Computed values

## amorphous SiO2 with 4.1 F per nm², reaction RuCp2 → Ru(C5H5)* + C5H5* (opening one of the surface's Si-O bonds; RuCp2 = bis(cyclopentadienyl)ruthenium), 1.45 nm² cell
HSE06-D3(BJ)//r2SCAN+rVV10 results
remark: not checked against measurements; one patch of a glass that a learned potential made; the slab has a lower form
reaction energy (from the separated reactants to the adsorbed products): 2.64 eV

## amorphous HfO2 with 6.7 OH per nm², reaction O-H* + Hf(NEtMe)4 → O-Hf(NEtMe)3* + HNEtMe (Hf(NEtMe)4 = tetrakis(ethylmethylamido)hafnium) at a full inhibitor layer of bis(dimethylamino)dimethylsilane (bound by SiMe2(NMe2)2 + H* → SiC4H12N* + C2H7N; 1.7 per nm²), 1.19 nm² cell, gas at 10 Pa
transition-state theory on HSE06-D3(BJ)//r2SCAN+rVV10 results
remark: not checked against measurements; a surface atom is drawn up, over an unknown barrier; an unconfirmed saddle; one patch of a glass that a learned potential made; with estimated vibrations
log10 of the rate constant of the reaction from the adsorbed state in s⁻¹ (250 °C): -6.1
log10 of the reverse rate constant in s⁻¹ (250 °C): 3.5
log10 of the reaction probability per collision (250 °C): -16.6

## bare TiN(100), reaction [C4H9S]* + GaCl3 → Cl* + [C4H9S]GaCl2 at a full inhibitor layer of butanethiol (bound by BuSH → C4H9S* + ½ H2; 5.6 per nm²), less one molecule per cell,, 1.78 nm² cell, gas at 10 Pa
transition-state theory on rev-vdW-DF2//r2SCAN+rVV10 results
remark: not checked against measurements; from a constrained structure, not a true saddle; in the adsorbed product the ligand only bridges to the surface; the reference layer relaxed to a lower form; the top may be a constrained point on the way into the layer; with estimated vibrations
log10 of the reverse rate constant in s⁻¹ (250 °C): 1.4

## clean (0001) facet of Ru, bis(cyclopentadienyl)ruthenium adsorbed on a full inhibitor layer of ethanol (bound by EtOH → C2H5O* + ½ H2; 5.7 per nm²), cell footprint 1.57 nm², gas pressure set to 10 Pa
transition-state theory on r2SCAN+rVV10 results
remark: not checked against measurements; with estimated vibrations
log10 of the equilibrium fractional coverage by the intact molecule, ignoring reactions (250 °C): -8.0

## bare W(110), reaction [C4H9O3P]H* + MoF6 → [C4H9O3P]MoF5* + HF at a full inhibitor layer of butylphosphonic acid (bound by BuPO3H2 → PC4H10O3* + ½ H2; 5.4 per nm²), less one molecule per cell,, 1.48 nm² cell, gas at 10 Pa
transition-state theory on r2SCAN+rVV10 results
remark: not checked against measurements; a higher saddle may lie on the way; an unconfirmed saddle; the reference layer relaxed to a lower form; with estimated vibrations
Arrhenius activation energy of the reaction from the adsorbed state (400 °C): 0.87 eV
log10 of the prefactor of the reaction from the adsorbed state in s⁻¹ (400 °C): 13.2
log10 of the rate constant of the reaction from the adsorbed state in s⁻¹ (400 °C): 6.7
log10 of the reaction probability per collision (400 °C): 0.0